Computed values

r2SCAN gives a (100)-oriented Mo8W2Ta surface (C2/m, #12) (d_slab = 11.2 Å) a work function φ of 3.90 eV. LDA gives W6Ta (I4/mmm, #139) (remark: doubtful: it includes the strain energy of another functional's geometry) an E_form of -0.05 eV per atom. LDA predicts that a selenium-on-phosphorus substitution in paraelectric SnPS3 (1-in-8 replacement) has a cell spin magnetic moment of 1 μ_B and a max. atomic spin moment m_s of 0.243 μ_B. r2SCAN predicts that GaZnNi2Sc4 (R-3m, #166) has a cell parameter a of 4.587 Å and a unit-cell edge length c of 22.50 Å. PBEsol predicts that neutral antisite titanium on the calcium sublattice in TiCa2O4 (Fddd, #70) (simulation box of 28 atoms) has a cell spin magnetic moment of 1.926 μ_B and a max. atomic spin moment m_s of 1.002 μ_B. r2SCAN gives a neutral platinum-site vacancy (next to 4 Co, 3 Fe and 5 Pt) in Pt2CoFe (Cm, #8) (36 atoms per supercell, pure elements as reference) (remark: doubtful: this method may have relaxed the cell to another structure than the given one) a formation enthalpy of 1.97 eV. r2SCAN predicts that a bromine-on-oxygen substitution in akimotoite (magnesium metasilicate) (R-3, #148) (4.17% Br substitution) has a cell spin magnetic moment of 1 μ_B and a max. atomic spin moment m_s of 0.189 μ_B. HSE06 predicts that an aluminum-on-silicon substitution (site 1 of 3) in GeSi5C5Sn (P3, #143) (1-in-15 replacement) has a calculated largest energy gap near the Fermi level of 2.243 eV and a calculated highest occupied to lowest unoccupied eigenvalue gap of 0.000 eV. r2SCAN predicts that a sodium-on-barium substitution (site 2 of 2) in ZnBa2O3 (C2/c, #15) (1-in-8 replacement) has a substitutional energy of 4.12 eV. r2SCAN predicts that a (001)-oriented NaAsS2 surface (C2/c, #15) (d_slab = 8.2 Å) has a surface energy σ of 0.16 J/m^2. WC predicts that Pt6In8Si (R-3) has a DOS within ~0.4 eV of E_F of 0.265 states/eV per atom. PET-OMAD-S (machine-learned potential) gives Al2PAs (R-3m, #166) a volume per atom of 16.9 Å3/atom.